- In$_3$Al$_2$PSb$_4$ in #5, (001) in-plane biaxial strain of +1.5%: HSE06 average electron effective mass 0.06 m_e
- BeZnSeTe in #119: r2SCAN average electron effective mass 0.20 m_e
- C$_{18}$H$_{14}$O$_2$Se$_2$ in #2, (010) in-plane biaxial strain of -0.75%: r2SCAN+rVV10+SOC (remark: doubtful) average electron effective mass 1.10 m_e
- KCN$_5$O$_2$ in #9: TASK (remark: doubtful) average electron effective mass 7.23 m_e
- ZnAl2Se4 in R-3m, +3% biaxial strain in the (0001) plane: rev-vdW-DF2 average electron effective mass 0.13 m_e
- ZrGeSi$_2$O$_8$ in #6: PBEsol average electron effective mass 0.66 m_e
- alpha-PbO2-type MgH$_2$, uniaxial strain ε = +0.8% along [010]: HSE06 average electron effective mass 0.51 m_e
- P$_4$S$_9$ in #14: HSE06+D3(BJ) (remark: doubtful: the k-points may have missed a band edge, or a crossing of bands) average electron effective mass 1.26 m_e
- C22H14N2 in P21/c, at 4 GPa: LDA average electron effective mass 1.18 m_e
- MnF$_2$ in #125: HSE06 average electron effective mass 0.50 m_e
- CsNa$_2$TaTeSe$_3$ in #8: HLE17 average electron effective mass 1.14 m_e
- KTlPb2Br6 in R3: SCAN average electron effective mass 0.58 m_e